Computed values

In1 Si1 Te3 (P$\bar{3}$1m) was studied in r2SCAN+D3(BJ), where its formation energy equals -0.30 eV per atom.
As2 Hg1 Sn1 (I$\bar{4}$2d) was studied in r2SCAN, where its formation energy equals -0.05 eV per atom.
Within r2SCAN, O3 Ti1 Zn1 (Cmc2$_{1}$) is found to have a lowest optical phonon at the zone centre (negative if imaginary) of 48.35 cm⁻¹, a mean electronic relative permittivity of 5.485 and a long-wavelength refractive index (mean over directions) of 2.342.
Al2 Be1 Se1 Te3 (P1) was studied in r2SCAN (remark: without LO-TO splitting), where its highest zone-center phonon frequency equals 457 cm⁻¹.